Simulation summary

Q: What does RPBE on rescaled r2SCAN geometries give for a freestanding [100]-oriented nanowire, 0.63 nm in diameter, of ZrN (Fm-3m, #225) (12 atoms/cell, cell formula Zr6N6)?
A: The DOS at E_F is 0.387 states/(eV atom).

Q: What does r2SCAN meta-GGA give for an O atom (neighbours Ga at 1.80 Å (which has 4 O), Ga at 1.80 Å (4 O); 2.92 Å from the defect) at interstitial H (charge -1; as H on metal; nearest metals Ga at 1.7 Å, Zn at 1.8 Å, Zn at 2.7 Å, Ga at 3.0 Å and Ga at 3.1 Å) in amorphous In-Ga-Zn oxide (In:Ga:Zn = 2:2:1) (remark: such values missed their lab check; a learned potential made the glass; usually not the lowest form at this charge; the sign means little, as η is near 1)?
A: The ¹⁷O C_Q is 5.31 MHz and the EFG asymmetry parameter η is 0.95.

Task: estimate the HSE06 hybrid DFT result for N_O in an amorphous-Al2O3 stack between W(110) electrodes carrying 6.2×10¹⁴ additional O per cm² (interface 1, 1.2 Å from the electrode's outermost plane, site bonded to 1 Al and 3 W, 8.8×10¹³ /cm²) (remark: one site in one model; not checked against measurements).
Answer: defect formation energy at the electrode Fermi level, referenced to N2 and O2 molecules 1.96 eV

Q: What does DD-r2SCAN give for interstitial O in InGaZnO4 (P2/m) (with its cations ordered, net spin 1 μB at charge -1 and 0 μB at charge -2) (remark: one charge is never the lowest (negative U); such values missed their lab check)?
A: The optical ionization energy (vertical) for electron detrapping from charge -2 is 2.59 eV and the vertical emission energy for recombination of a valence band hole with the defect in charge state -2 is 1.50 eV.

Task: estimate the RPBE on rescaled rev-vdW-DF2 geometries result for a layer of atomic O on the Ir(111) surface (θ_O = 10.3 atoms/nm²) (remark: the same calculation in rev-vdW-DF2 missed its lab check on pure metals).
Answer: mean adsorption energy per O atom (O taken from gaseous H2O minus H2, negative if exothermic) 1.22 eV

Q: What does r2SCAN on r2SCAN+rVV10 geometries give for a surface W atom (bonded to 10 W, and to 2 C of the adsorbate; 0.1 Å above the adsorbate-free surface's top heavy atom) beside intact adsorbed hexafluoroacetylacetone (enol) on bare W(110) surface (0.88 nm⁻² coverage)?
A: The atoms-in-molecules (AIM) charge on W in the ground state is 0.26 e and the Q_Bader of W (final state, incl. core-hole charge) is -0.32 e.

Task: estimate the LAK result for Ni2Ta9S6 (P-62m, #189) (after r2SCAN structural relaxation).
Answer: v_F (Fermi-surface average) 2.15 ×10⁵ m/s

Task: estimate the r2SCAN meta-GGA result for an O atom (bonded to 1 Ga and 2 Zn; 3.01 Å from the defect) at an O vacancy (charge +2; the missing O was bonded to 3 Ga; nearest metals Ga at 2.3 Å, Ga at 2.6 Å, Ga at 2.8 Å, Ga at 2.8 Å and Zn at 2.9 Å) in amorphous mixed oxide of indium, gallium and zinc in the atomic proportions 1:3:2 (remark: such values missed their lab check; a learned potential made the glass).
Answer: ¹⁷O C_Q 5.70 MHz and EFG asymmetry parameter η 0.54

Task: estimate the CCSD(T)//ωB97X-D3(BJ) result for the dissociative attachment process e + MoCl2I → Cl⁻ + MoClI in the gas phase (remark: not checked against measurements).
Answer: thermochemical onset at 0 K 0.37 eV

Q: What does DD-r2SCAN give for Te_O in monoclinic Ga2O3 (O site, CN = 3 (Ga), d_avg = 1.91 Å, M = 0 μB (q = +2), 1 μB (q = +1)) (remark: a lower electronic state was found; one charge is never the lowest (negative U); such values missed their lab check)?
A: The reorganization energy in charge state +2, from the optimized geometry of charge state +1 is 1.97 eV and the reorganization energy in charge state +1, from the optimized geometry of charge state +2 is 2.00 eV.

Task: estimate the DD-PBE0 result for hydrogen interstitial (H_i) in amorphous In-Zn oxide with In:Zn = 1:1 (structure 5, 162 atoms per cell) (remark: a learned potential made the glass; not checked against measurements).
Answer: (+1/-1) CTL below the CBM (minimum-energy site for each charge, hydridic H only at -1) -0.81 eV and +1/-1 transition level depth below the conduction band edge, from the global-minimum site of each charge state -0.62 eV

Task: estimate the ωB97M-V/SMD//B3LYP-D4 result for the breaking of the Si-Ge bond in a cluster model of SiGe, SiH(SiH3)2-GeH3, on reaction with OH⁻ in the aqueous phase (3 additional explicit water molecules, 1 M etchant, associative mechanism) (remark: this method missed its lab check; the change with temperature is unreliable; ωB97M-V's barriers for Ge and SiGe are far above those from measured etch rates).
Answer: Gibbs free energy of activation ΔG‡ at 80 °C for the greatest climb from the reactants or any previously reached minimum 67.1 kJ/mol and log₁₀(k_TST/s⁻¹) per bond (80 °C, [etchant] = 1 M) 2.9

Task: estimate the r2SCAN+rVV10 result for the reaction Ta-O + H2 → Ta-H + H-O of one molecule with one Ta-O bond in Ta2O5 glass (attack at the Ta of one TaO6 unit, 2.05 Å bond taken as typical, leaving O shared by 3 Ta at 108° and 124° to this bond) (remark: barely checked against measurements; a learned potential made the glass; probably about 0.2 eV too low, to judge by coupled cluster on molecules; the search is unsure in glasses with a metal; reducing the cations instead may be far more favourable; the attacked bond doesn't fully break; a higher saddle may lie on the way).
Answer: ΔE‡ (relative to the separated gas molecule and glass) 1.87 eV and activation barrier ΔE‡ referenced to the molecule's most stable precursor state at the bond 1.34 eV

Q: What does r2SCAN+rVV10 give for XeF2 adsorbed on Mo(110)-(2×1)-O with 0.5 ML O in threefold hollows (coverage 0.89 per nm², reacted: split into Xe (unbound) and 2 × F (on Mo), 2 Xe-F bonds opened) (remark: not checked against measurements)?
A: The reactive adsorption energy relative to the gas-phase molecule (negative = exothermic) is -7.01 eV.

Q: What does r2SCAN meta-GGA give for a Ga atom (bonded to 6 O; 2.85 Å from the defect) at interstitial H (charge +1; as a hydroxyl; nearest metals Ga at 2.3 Å, In at 2.5 Å, In at 2.5 Å, Ga at 2.7 Å and Ga at 2.9 Å) in amorphous InGaO_x (In/Ga = 1/2) (remark: such values missed their lab check; a learned potential made the glass)?
A: The NQCC C_Q for Ga-71 is 15.9 MHz and the EFG asymmetry parameter η is 0.37.

Task: estimate the ωB97M-V//ωB97X-D3(BJ) result for the gas-phase dissociation CH2C≡CH⁺ → CHCCH⁺ + H (parent molecule: propargyl radical) (remark: not checked against measurements).
Answer: dissociation energy at 0 K 4.45 eV

Task: estimate the rev-vdW-DF2 result for the reaction Ti(CH3NCH2)* → Ti* + CH3NCH2* on Si/Ti-terminated Ti5Si3(0001).
Answer: Ti-N bond length in the transition state (breaking bond) 3.95 Å, imaginary frequency of the transition state (magnitude, rigid slab) 107 cm^-1, net QTAIM charge on the adsorbate in the transition state -0.11 e and zero-point energy correction to the forward activation energy -0.03 eV

Q: What does r2SCAN-D4/SMD//B3LYP-D4 with 12 explicit outer waters give for the aqueous equilibrium [Co(NH3)(H2O)5]²⁺ + NH3 ⇌ [Co(NH3)2(H2O)4]²⁺ + H2O (remark: the same calculation in ωB97M-V/SMD missed its lab check; the method's mean absolute error on like measurements is 1.9 log units)?
A: The decadic logarithm of the complexation constant at 25 °C is 3.1.

Q: What does r2SCAN meta-GGA give for the bound C–vacancy pair, with the vacancy on the Ni site, in Ni3Al (Pm-3m, #221) (remark: not checked against measurements; run without spin, though r2SCAN would give the crystal moments)?
A: The log10 of the vacancy concentration per host atom required to trap 50% of the C at 100 °C is -3.4, the log10 of the vacancy concentration per host atom required to trap 50% of the C at 400 °C is -2.4 and the log10 of the vacancy concentration per host atom required to trap 50% of the C at 800 °C is -1.9.

Q: What does r2SCAN-D4//ωB97X-D3(BJ) give for gaseous Ru(O)H (name: hydridooxoruthenium) (remark: the doublet is spin-contaminated, so the true gap may differ much)?
A: The electronic spin-state splitting E_doublet − E_quartet is 0.41 eV.

Q: What does RPBE//rev-vdW-DF2 give for the reaction Si2Cl6* → 2 SiCl3* on Si-terminated C54-TiSi2(111) (remark: only an estimate, as no saddle converged)?
A: The E_TS relative to the gas-phase reactant is 1.91 eV.

Task: estimate the PBE0-D3(BJ)//ωB97X-D3(BJ) result for the gas-phase dissociation AlMe2(OMe) → AlMe(OMe) + CH3 (remark: not checked against measurements).
Answer: bond dissociation energy (BDE) at 0 K 3.37 eV

Q: What does ωB97M-V/SMD//B3LYP-D4 give for the oxidation of the Si–Ge bond in the SiGe cluster model SiH(OH)2-GeH3 by H2O2 in aqueous solution (extra explicit H2O: 3, etchant: 1 mol/L, reaction type: multistep oxidation) (remark: this method missed its lab check; in ωB97M-V/SMD it lies below a neighboring minimum, so is no barrier from that side)?
A: The first transition-state free energy with respect to infinitely separated reactants (silicon–oxygen bond formation and hydrogen transfer, 25 °C) is 75.3 kJ/mol and the G(TS2, 2 H transfers) − G(separated reactants) at 25 °C is 71.2 kJ/mol.

Task: estimate the r2SCAN+rVV10 result for In-doped m-Hf0.5Zr0.5O2 (P21/c), 18.8 cat% In, with 4.69% compensating O vacancies (fully relaxed, single Hf13Zr13In6O61 SQS).
Answer: mean net Bader charge of In 2.00 e, mean net Bader charge of Hf 2.71 e, mean net Bader charge of Zr 2.68 e and mean net Bader charge of O -1.35 e

Task: estimate the harmonic transition-state theory on RPBE//rev-vdW-DF2 result for scission of surface-bound CH3C into surface-bound CH3 and a carbon adatom on Ru(10-11).
Answer: log10(k_f/s⁻¹) at 200 °C -0.9, log10(k_f/s⁻¹) at 300 °C 1.6, log10(k_f/s⁻¹) at 400 °C 3.3 and log₁₀(k_−1/s⁻¹), reverse step, per site with θ = 1 for each reacting adsorbate, T = 300 °C 2.1

Task: estimate the ωB97M-V/SMD//B3LYP-D4 with no outer waters result for [Si(C2O4)2(OH)2]²⁻(aq) (octahedral, singlet, ligand bound by 4 carboxyl O; ligand, in any protonation state: oxalate).
Answer: Si IAO atomic charge 1.84 e, mean intrinsic atomic orbital charge per oxalate ligand -1.37 e, average IAO charge per hydroxide ligand -0.55 e and IAO partial charge of the most positively charged hydrogen atom 0.396 e

Q: What does r2SCAN ΔSCF on r2SCAN+rVV10 geometries give for an F atom (bonded to Si of the surface; accepting an H bond from N) of reacted F2 (split into FH2N (with NH2 from the slab, with no bond to the surface) and F (on Si)) on β-Si3N4 (0001) facet functionalized with NH2 at 6.0/nm² and NH at 6.0/nm² (0.67 nm⁻² coverage) (remark: its lab check passed, but had no case like this; other products may be lower)?
A: The F 1s binding energy (referenced to the vacuum level of the adsorbate-free surface, calibrated to one measured line) is 689.93 eV.

Task: estimate the ωB97M-V//ωB97X-D3(BJ) result for the gas-phase dissociative electron attachment e⁻ + SnCl4(py) → SnCl3(py)⁻ (as loosely held pieces) + Cl (py: pyridine) (remark: not checked against measurements).
Answer: thermochemical onset at 0 K -0.26 eV

Task: estimate the harmonic transition-state theory on optB88-vdW//rev-vdW-DF2 result for CH3CHCH(a) → CH3CCH(a) + H(a) on TiN(100)-N/Ti (remark: the same calculation in rev-vdW-DF2 missed its lab check on barriers).
Answer: log10(k_f/s⁻¹) at 200 °C -4.3, log10(k_f/s⁻¹) at 300 °C -1.3, log10(k_f/s⁻¹) at 400 °C 0.7 and log₁₀(k_−1/s⁻¹), reverse step, per site with θ = 1 for each reacting adsorbate, T = 300 °C 10.2

Q: What does HSE06 on r2SCAN geometries give for an O atom (bonded to 1 In and 2 Ga; 2.81 Å from the defect) at an O vacancy holding one H (charge -1; as H on metal; the missing O was bonded to 1 In and 2 Ga; nearest metals Ga at 1.9 Å, Ga at 2.1 Å, In at 2.2 Å, In at 3.5 Å and Ga at 3.7 Å) in amorphous In-Ga oxide (In:Ga = 1:1) (remark: such values missed their lab check; a learned potential made the glass; metals trap two of the electrons, and in HSE06 such forms are almost never as stable as charge +1)?
A: The ¹⁷O C_Q is 5.28 MHz.

Q: What does r2SCAN+SOC give for Pt3Ge (I4/mcm, #140) (after r2SCAN structural relaxation) (remark: the lattice has imaginary phonons at 295 K in one or more functionals)?
A: The product of bulk resistivity and electron mean free path for current along a, with constant mean free path is 87.3 ×10⁻¹⁶ Ω m², the product of bulk resistivity and electron mean free path for current along c, with constant mean free path is 71.7 ×10⁻¹⁶ Ω m² and the resistivity times electron mean free path (same λ for all states, from the directional mean of the conductivity) is 81.4 ×10⁻¹⁶ Ω m².

Q: What does r2SCAN on r2SCAN+rVV10 geometries give for a T-phase (P42/nmc) Hf0.5Zr0.5O2 (100) film with 8 layers of metal ions and vacuum on both sides (planes indexed in a 3.6 × 3.6 × 5.2 Å lattice, alternating hafnium and zirconium planes, 2 F replacing oxygen at each of 3 site(s) per 37 Å² per face) (remark: not checked against measurements)?
A: The polymorph energy of the bulk from which the slab was cut, measured from the monoclinic (P21/c) bulk is 113.7 meV per cation.